Calculated properties

Formula & Symmetry & Case & Method & Remark & Result \\
\hline
AlPbMn$_{2}$ & No. 123 & - & HLE17 & doubtful: the cells may differ in a second way, such as a distortion that only some of them made, so their differences needn't come from the stated change & net magnetic moment 1.80 μB/atom \\
Mn$_{2}$AgSbTe$_{4}$ & No. 121 & - & SevenNet-l3i5 (machine-learned potential) & not the ground state & lowest optical phonon at the zone centre (negative if imaginary) 31.90 cm⁻¹ \\
WHf2Se3Te3 & Cm & at 4 GPa & rVV10 & - & bulk modulus 60 GPa \\
CS$_{2}$ & No. 136 & at 2 GPa & HLE16 & doubtful & hole mass (harmonic mean over directions) 1.075 m_e \\
Ir$_{6}$WTa & No. 187 & +1% biaxial strain in the (0001) plane & BEEF-vdW & - & calculated band gap 0.00 eV \\
GeZnSi2O6 & P3m1 & - & DFT-PBEsol & - & formation energy -1.65 eV/atom \\
BTe & No. 42 & +1.12% shear strain between [010] and [100] & TASK & doubtful & hole mass (harmonic mean over directions) 0.262 m_e \\
Ag$_{3}$Co$_{4}$ & No. 166 & - & EAM (force field) & - & bulk modulus 147 GPa \\
ZrHf$_{4}$S$_{6}$Se$_{4}$ & No. 156 & at 1 GPa & rev-vdW-DF2 & - & calculated smallest direct gap 1.180 eV \\
Sn$_{2}$CoLi$_{4}$S$_{7}$ & No. 5 & - & PBEsol+SOC & - & largest spin moment on one atom 2.260 μB; largest orbital moment on one atom, in size 0.163 μB \\
W$_{4}$Se$_{5}$Te$_{3}$ & No. 156 & +2% biaxial strain in the (0001) plane & r²SCAN+D3(BJ) & - & energy relative to the unstrained cell 10.51 meV/atom; mean in-plane stress, positive in tension 3.744 GPa \\
CuMn$_{4}$V$_{5}$ & No. 123 & at 3 GPa & optB86b-vdW & - & density of states within about 0.2 eV of the Fermi level 0.577 states/eV per atom \\
NiCu9 & Cm & -1% uniaxial strain along [001] & MACE-MPA-0 (machine-learned potential) & - & volume 11.9 Å³/atom \\
Ta5CN4 & R-3m & at 6 GPa & LDA (VWN) & - & density of states within about 0.2 eV of the Fermi level 0.358 states/eV per atom \\
NbS$_{2}$ & - & two-dimensional crystal & DFT-r2SCAN & - & density of states within about 0.2 eV of the Fermi level 0.630 states/eV per atom \\
VCsCl$_{6}$ & No. 166 & - & DFT-r2SCAN & doubtful & hole mass (harmonic mean over directions) 2.075 m_e \\
ZrCaSiGeO$_{7}$ & No. 1 & - & SG4 & - & volume 13.0 Å³/atom \\
Zn$_{2}$Ag$_{2}$F$_{7}$ & No. 12 & - & DFT-PBEsol & - & calculated band gap 0.00 eV \\
Ca3Mg & Cmcm & +1.5% uniaxial strain along [001] & PET-OMat-S (machine-learned potential) & - & energy relative to the unstrained cell 0.346 meV/atom; uniaxial stress, positive in tension 0.201 GPa \\
BAl$_{4}$AsSb$_{4}$ & No. 44 & - & DFT-r2SCAN & - & volume 25.9 Å³/atom \\
ZrCaSO$_{6}$ & No. 149 & - & BEEF-vdW & - & elastic constant C33 118.2 GPa; elastic constant C44 33.80 GPa; Poisson's ratio (Hill average) 0.301; longitudinal speed of sound in a polycrystal 6.625 km/s; transverse speed of sound in a polycrystal 3.534 km/s; elastic Debye temperature 506.2 K \\
AlSc$_{2}$ & No. 194 & -0.5% biaxial strain in the (10-10) plane & PET-OMAD-S (machine-learned potential) & - & volume 20.5 Å³/atom \\
NbRu2Mg & Fm-3m & - & r²SCAN-L & - & calculated band gap 0.00 eV \\
Cd$_{2}$MgTe$_{3}$ & No. 9 & +1% uniaxial strain along [010] & DFT-HSE06 & - & volume 34.9 Å³/atom \\